Calculated properties

Cs3Ag3Sb2 (space group R-3m), Pd on Ag's site by the study of a defect (r2SCAN+rVV10, along one configuration coordinate) → room-temperature width of the acceptor's emission band 0.29 eV, defect's Huang-Rhys factor 33.9
K₃YSc₂Se₂S₄ (space group C2/m), P_S center by the study of a defect (r2SCAN, along one configuration coordinate) → room-temperature width of the acceptor's emission band 0.43 eV, defect's Huang-Rhys factor 20.4
LiAgBeSiS₄ (space group I4̄), P_S center by the study of a defect (r2SCAN, along one configuration coordinate) → room-temperature width of the acceptor's emission band 0.37 eV, defect's Huang-Rhys factor 6.8
SrCuBeGaSe₄ (space group P3₁), As_Se center by the study of a defect (r2SCAN, along one configuration coordinate) → room-temperature width of the acceptor's emission band 0.27 eV, defect's Huang-Rhys factor 7.3
KAgTeS3 (space group P21/c), P on S's site by r2SCAN+rVV10 → room-temperature width of the acceptor's emission band 0.34 eV
zinc-blende ZnS (space group F-43m), P on S's site by the study of a defect (r2SCAN+rVV10, along one configuration coordinate) → room-temperature width of the acceptor's emission band 0.34 eV, defect's Huang-Rhys factor 10.8
K2PdSi5S12 (space group P4/nbm), P on S's site by DFT (r2SCAN) → room-temperature width of the acceptor's emission band 0.32 eV
AgInSiS₄ (space group I4̄), B_Si center by the study of a defect (r2SCAN, along one configuration coordinate) → room-temperature width of the acceptor's emission band 0.48 eV, defect's Huang-Rhys factor 19.5
LiCuMgSnS₄ (space group I4̄), Ni_Cu center by the study of a defect (r2SCAN, along one configuration coordinate) → room-temperature width of the acceptor's emission band 0.27 eV, defect's Huang-Rhys factor 7.6